First-principles data

Task: estimate the r²SCAN result for MgBeGeO₄ (space group I-4).
Answer: energy above the ground-state hull 58 meV atom⁻¹, crystal binding energy relative to isolated atoms 5.44 eV/atom and density ρ 3.71 g/cm3